Computed values

Nb10TiCrTe16 (Pm); r2SCAN (remark: the magnetic order is undecided); largest atomic magnetic moment 3.12 μB; spontaneous magnetization 0.04 T; modulus of the electron spin polarization P(E_F) 18 %; E(lowest non-FM order) − E(FM) 0.0 meV per magnetic atom
Be7Co4Hf3Si (Fm-3m); r2SCAN (remark: the magnetic order is undecided); largest atomic magnetic moment 0.33 μB; spontaneous magnetization 0.00 T; modulus of the electron spin polarization P(E_F) 0.00 %; E(lowest non-FM order) − E(FM) -1 meV per magnetic atom
Fe3Ba7KGeS16 (Pm); r2SCAN+rVV10 (remark: the magnetic order is undecided); largest atomic magnetic moment 2.98 μB; spontaneous magnetization 0.06 T; modulus of the electron spin polarization P(E_F) 5 %; E(lowest non-FM order) − E(FM) -16 meV per magnetic atom
TiFe8O14 (R3); r2SCAN+U; largest atomic magnetic moment 4.00 μB; spontaneous magnetization 0.49 T; E(lowest non-FM order) − E(FM) -205 meV per magnetic atom
Bi4NiMn4 (P4/mcc); r2SCAN; largest atomic magnetic moment 3.61 μB; spontaneous magnetization 0.00 T; modulus of the electron spin polarization P(E_F) 0.00 %; E(lowest non-FM order) − E(FM) -16 meV per magnetic atom
Sr5CsN10 (P4/mmm); r2SCAN+rVV10; largest atomic magnetic moment 0.26 μB; spontaneous magnetization 0.05 T; modulus of the electron spin polarization P(E_F) 50 %
Ag3Pt3O8 (P41212); r2SCAN (remark: the magnetic order is undecided); largest atomic magnetic moment 0.34 μB; spontaneous magnetization 0.06 T
TiScSb (Pnma); r2SCAN+rVV10; largest atomic magnetic moment 1.08 μB; spontaneous magnetization 0.00 T; modulus of the electron spin polarization P(E_F) 0.00 %; E(lowest non-FM order) − E(FM) -12 meV per magnetic atom
CaY2Co (Pnma); r2SCAN; largest atomic magnetic moment 1.26 μB; spontaneous magnetization 0.00 T; modulus of the electron spin polarization P(E_F) 0.00 %; E(lowest non-FM order) − E(FM) -52 meV per magnetic atom
V2MnTl3KTeO12 (P1); r2SCAN+rVV10; largest atomic magnetic moment 2.52 μB; spontaneous magnetization 0.00 T; E(lowest non-FM order) − E(FM) -2 meV per magnetic atom
CrAlO3 (R3c); HSE06; largest atomic magnetic moment 2.47 μB; spontaneous magnetization 0.77 T; E(lowest non-FM order) − E(FM) 6 meV per magnetic atom
Ir6Ba4O19 (I23); r2SCAN; largest atomic magnetic moment 0.43 μB; spontaneous magnetization 0.00 T; E(lowest non-FM order) − E(FM) -8 meV per magnetic atom